Computed values

- ThBaP₂O₈ (C2/c), neutral Th antisite on the Ba site, supercell size: 48 atoms, reference: pure elements: DFT-PBEsol ΔE_f 5.28 eV
- theta-aluminum(III) oxide, Ge-on-Al substitution (6-fold site), substitution level 1/12: DFT-PBEsol net spin magnetic moment per cell 0.958 Bohr magnetons, maximum local spin moment 0.338 Bohr magnetons
- Pb₂UTeO₈(001) (P2₁/c), d_slab = 7.9 Å: DFT-HSE06 theoretical minimum direct energy gap 3.645 eV
- IrLa₂, film with its surfaces parallel to the (101̄0) planes, ~11 Å thick, outermost La replaced by Ce: DFT (LDA) density of electronic states g(E) within roughly 0.2 eV on either side of the Fermi level 3.183 states/eV per atom, spin polarization around the Fermi energy 65.74 %, maximum local spin moment 0.796 Bohr magnetons